DFT results

## β-AlGaO3–β-(Al0.25Ga0.75)2O3 heterointerface, coherently strained to (010)-oriented β-(Al0.25Ga0.75)2O3
a dielectric-dependent hybrid + spin-orbit coupling results
remark: this method failed a lab check: barrier for holes
hole barrier from the first layer into the second: -0.061 eV

## GaN–AlGaN (Al fraction 0.5625) heterointerface, coherently strained to (0001)-oriented GaN
HSE06 + spin-orbit coupling results
remark: this method failed a lab check: barrier for holes
hole barrier from the first layer into the second: 0.346 eV

## InGaSb (In fraction 0.8125)–CdTe heterointerface, coherently strained to (110)-oriented InSb
HSE06 + spin-orbit coupling results
remark: a layer has next to no gap
hole barrier from the first layer into the second: 0.747 eV
theoretical first layer's gap: -0.073 eV
theoretical second layer's gap: 1.267 eV

## ZnSe0.75Te0.25/InP on InP(110)
HSE06 + spin-orbit coupling results
hole barrier from the first layer into the second: -0.062 eV
theoretical first layer's gap: 1.716 eV
theoretical second layer's gap: 1.384 eV